DFT results

Al on Si's site near the interface of SiO2 on Si0.75Ge0.25(001) strained to Si, site in the amorphous SiO2 film, 1.3 Å off interface 1, CN = 4 (O) | TASK (remark: one site in one model; shallow levels aren't counted) | stable charge across the gap of Si0.75Ge0.25 -1 e